Simulation summary

| compound | symmetry | case | method | remark | result |
|---|---|---|---|---|---|
| AlVO4 | P2/c | neutral O vacancy (next to 2 Al and 1 V), 24-atom cell, from the pure elements | DFT (PBEsol) | - | defect formation energy 4.16 eV |
| Hg4Zn2Se3Te3 | Pm | point defect Sb_Te (next to 4 Hg), 1 in 6 | r²SCAN+rVV10 | doubtful: the moment doesn't fit the electron count, so bands are partly filled on this k-mesh | net spin moment of the cell 0.630 μB; largest spin moment on one atom 0.138 μB |
| Sc2Au3Ag | P4mm | - | PET-OMAD-S (machine-learned potential) | - | elastic constant C44 61.94 GPa; Poisson's ratio (Hill average) 0.322 |
| Pd2InSb | P-6m2 | Mg substituting for In, 1 in 8 | r2SCAN meta-GGA | - | density of states within about 0.4 eV of the Fermi level 0.455 states/eV per atom |
| Ti4BiSb3 | R3 | - | PET-MAD-S 1.6 (machine-learned potential) | - | bulk modulus 92 GPa |
| Al3GaS4I4 | Cm | - | r²SCAN+D3(BJ) | - | energy of formation -1.10 eV/atom |
| PdNi2B | Cmcm | (0 1 0) surface plane, 8.3 Å film | optB88-vdW | - | density of states within about 0.2 eV of the Fermi level 0.685 states/eV per atom |
| orthorhombic calcium titanium trioxide | - | point defect Zn_Ca, 1 in 8 | DFT (PBEsol) | - | lattice constant a 5.458 Å; lattice constant b 7.586 Å; lattice constant c 5.319 Å; mean distance from the doped site to its 8 nearest neighbours 2.463 Å; change in volume per atom -0.022 % |
| HfZr3P4 | Pm-3m | Sb substituting for P (next to 2 Hf and 4 Zr), 1 in 16 | r²SCAN+SOC | - | density of states within about 0.4 eV of the Fermi level 0.437 states/eV per atom |
| PdAl2 | Fm-3m | point defect W_Pd, 1 in 16 | DFT (PBEsol) | doubtful | density of states within about 0.4 eV of the Fermi level 0.377 states/eV per atom |
| Pb8SSe3Te4 | R-3m | - | r2SCAN meta-GGA | - | lattice constant a 8.954 Å; lattice constant c 21.90 Å |
| K7NbAs4 | Pmn21 | point defect Sr_K (3-fold site), 1 in 14 | DFT-LDA | doubtful: it includes the strain energy of another functional's geometry | substitution energy 0.05 eV |
| nickel(II) stannate | R-3 | (0001) surface plane, 9.2 Å film | SOGGA | - | net moment 0.40 μB/atom |
| Ti2Cr2AlC3 MAX phase | - | point defect Mn_Cr, 8.33% Mn | r2SCAN meta-GGA | - | lattice constant a 3.000 Å; lattice constant c 22.72 Å; mean distance from the doped site to its 3 nearest neighbours 1.983 Å; change in volume per atom -0.199 % |
| Cd6SSe2Te3 | Pmm2 | neutral Te interstitial, 24-atom cell, from the pure elements | DFT (PBEsol) | - | defect formation energy 1.54 eV |
| TiAu9 | C2/m | point defect In_Au (site 2 of 5), 1 in 27 | DFT (PBEsol) | - | density of states within about 0.4 eV of the Fermi level 0.429 states/eV per atom |
| La3Cu | Imm2 | - | r2SCAN meta-GGA | - | density of states within about 0.4 eV of the Fermi level 1.168 states/eV per atom |
| NiHfAs2 | P4/nmm | (1 0 0) surface plane, 3.8 Å film | DFT-LDA | - | surface energy 1.35 J/m2 |
| copper zinc tin sulphide | I-4 | point defect Lu_Sn, 1 in 4 | HSE06 hybrid DFT | doubtful: it includes the strain energy of another functional's geometry | substitution energy -2.43 eV |
| Sc4Co6InGa | P-3m1 | - | r2SCAN meta-GGA | doubtful: it relaxed to a cell whose proportions differ from the given one's by over 8% | energy of mixing from Sc2Co3Ga and Sc2Co3In in the P63/mmc structure -56.23 meV/atom; Poisson's ratio (Hill average) 0.337; longitudinal speed of sound in a polycrystal 5.147 km/s; transverse speed of sound in a polycrystal 2.553 km/s; elastic Debye temperature 344.0 K |
| MgTl2SiSe4 | I-42m | point defect As_Se, 1 in 16 | HSE06 hybrid DFT | - | calculated widest gap near the Fermi level 0.870 eV; calculated gap between filled and empty levels 0.000 eV |
| Hf2TaC2N | P3m1 | neutral N-on-C antisite (next to 3 Hf and 3 Ta), 54-atom cell, from the pure elements | rMS-RPBEl | doubtful: it includes the strain energy of another functional's geometry | defect formation energy -0.72 eV |
| AgAuAl2O4 | P-6m2 | point defect Ag_Al^×, 32-atom cell, from the pure elements | optB88-vdW | doubtful: it includes the strain energy of another functional's geometry | defect formation energy 9.50 eV |
| Y6In2NO | Fm-3m | - | r2SCAN meta-GGA | - | lattice constant a 9.580 Å |